With HSE06, we obtain for W on Si's site near the interface of pseudomorphic Si0.75Ge0.25 on Si(001) (2.1 Å into the Si0.75Ge0.25 from interface 1, at a site bonded to 4 Si) (remark: one site in one model) a vertical trap level above EV of Si0.75Ge0.25, charge state -1 → 0 of 0.75 eV, an E(q = 0, geometry of q = -1) − E(q = 0, relaxed geometry) of 0.05 eV and a mass-weighted structural difference between the equilibrium geometries in charge states 0 and -1 of 0.6 amu^½ Å.